DFT results

With r2SCAN on HSE06 geometries, we obtain for the Ti$_\text{Al}$-O$_\text{N}$ complex in wurtzite aluminum nitride (No. 186) (charge 0, spin 1, about Cs symmetry, nucleus: Ti with 3 N at 2.06 to 2.14 Å and 1 O at 2.16 Å, part of the defect and with the most spin) (remark: not checked against measurements) a C$_Q$(⁴⁷Ti) of -12.1 MHz.

With r2SCAN, we obtain for near-interface O vacancy in GeO$_2$/Ge(111) (within a-GeO$_2$, 0.6 Å beyond interface 1, first shell of 2 Ge) (remark: one site in one model; one charge is only metastable; not converged with the cell's size; the same calculation in HSE06 missed its lab check) a (+2/+1) charge transition level above the Ge VBM of -0.52 eV and a (+2/0) charge transition level above the Ge VBM of -1.00 eV.

With PBEsol on HSE06 geometries, we obtain for the Cu$_\text{i}$-La$_\text{Al}$ complex in α-alumina (No. 167) (charge 0, spin 1/2, about C1 symmetry, nucleus: Al with 5 O at 1.81 to 1.99 Å and 1 Cu at 2.17 Å, 2.17 Å from the atom with the most spin) (remark: this charge is never the stable one) an aluminum-27 nuclear quadrupole coupling eQV_zz/h of -10.8 MHz and a net spin within the atom's Voronoi cell of 0.150 electrons.

With rev-vdW-DF2, we obtain for the AbC BcA-stacked ZrSSe/ZrSe$_2$ heterobilayer with ZrSSe on top, ordered Se-Zr-S from the bottom (stacking listed bottom to top, anions in uppercase, layers strained to a common in-plane lattice constant) (remark: not checked against measurements; sensitive to the choice of valence shells) a relative energy with respect to AbC AbC stacking of 38.27 meV per unit cell and a perpendicular distance between facing atomic planes of neighbouring layers of 3.161 Å.